Calculated properties

## CoNbGe [P4/nmm]
r²SCAN results
magnetization M: 0.00 μB/atom

## AuCsBrCl₂ [I4/mmm]
r²SCAN results
magnetization M: 0.00 μB/atom